{"compound": "carbon", "space_group": "Fd-3m, cubic", "system": "S(C)-V(C) pair, charge -1, spin 1/2, about D3d symmetry, nucleus: C with 3 C at 1.52 to 1.55 Å and 1 S at 1.97 Å, 1.97 Å from the atom with the most spin, mean of 6 alike", "method": "PBEsol on HSE06 geometries", "¹³C isotropic hyperfine parameter a_iso [MHz]": 39.8, "axial component b of the carbon-13 hyperfine tensor (A∥ = a + 2b) [MHz]": 8.12, "Voronoi spin population of the atom [electrons]": 0.082}
{"compound": "4H-silicon carbide", "space_group": "P6_3mc, hexagonal", "system": "As(Si)-B(C) pair, 4H polytype, charge +1, spin 1/2, on the quasi-cubic site of C and the quasi-cubic site of Si, about C1 symmetry, nucleus: C with 4 Si at 1.89 to 1.91 Å, 3.07 Å from the atom with the most spin, mean of 2 alike", "method": "PBEsol on HSE06 geometries", "remark": "probably depends on the cell's size", "¹³C isotropic hyperfine parameter a_iso [MHz]": 7.67, "axial component b of the carbon-13 hyperfine tensor (A∥ = a + 2b) [MHz]": 8.37, "Voronoi spin population of the atom [electrons]": 0.078}